Calculated properties

At the N12-SX level, PtTe (space group R-3m, no. 166) (uniaxial strain ε = +2.4% along [1-100]) shows a density of states within about 0.2 eV of the Fermi energy of 0.375 states/eV per atom and a mean Fermi velocity ⟨vF⟩ of 9.457 10⁵ m/s.
According to r2SCAN+SOC, PtTi3N (space group Pmmm, no. 47) has a density of states within about 0.2 eV of the Fermi energy of 0.760 states/eV per atom.
At the TASK level, GaIn3P3As (space group Amm2, no. 38) (ε_biax = +1% in the (001) plane) shows a calculated VBM–CBM gap of 1.36 eV.
According to DFT-PBEsol, Zn2Fe2OSe3 (space group C222, no. 21) has a polycrystalline longitudinal sound velocity of 4.141 km s⁻¹, a polycrystalline transverse sound velocity of 1.830 km s⁻¹ and a Debye temperature from elastic constants of 234.5 K.
At the DFT-HSE06 level, TaTlBa2O6 (space group Fm-3m, no. 225) (uniaxial strain ε = +0.8% along [001]) (remark: without LO-TO splitting) shows a top zone-centre optical mode of 820 cm⁻¹.
According to DFT-HSE06, Au2CdSiSe2Te2 (space group Fmm2) has an effective mass of electrons of 0.05 m_e.
Experimentally, TiAl3 (phase not stated) has a resistivity of 16.5 μΩ cm (fused sample). At the DFT-r2SCAN level, L12 titanium trialuminide (space group Pm-3m, no. 221) shows an electrical resistivity at 300 K of 10.8 μΩ·cm.
At the rSCAN level, cesium hydrosulfide (CsHS) (space group P2_1/m, no. 11) (ε_biax = +0.5% in the (010) plane) shows a calculated VBM–CBM gap of 3.51 eV.